DFT results

| Crystal | Case | Theory | Remark | Impurity segregation energy from substitutional solution in bulk iridium, energetically most favourable site (negative if bound) [eV] |
|---|---|---|---|---|
| Al impurity in the Σ5 (001) twist GB of fcc Ir | one solute atom per 0.74 nm² | PBEsol | the same calculation in r2SCAN missed its lab check | -0.25 |